zincblende AsIn, Zr atom occupying an In lattice site (ZrIn), 1 in 27 by SevenNet-0+D3(BJ) (machine-learned potential) → substitution energy -0.35 eV
kesterite Cu2Se4SnZn in I-4, Hf atom occupying a Cu lattice site (HfCu) (site 1 of 2), 1 in 10 by SOGGA (remark: doubtful: it includes the strain energy of another functional's geometry) → substitution energy 0.03 eV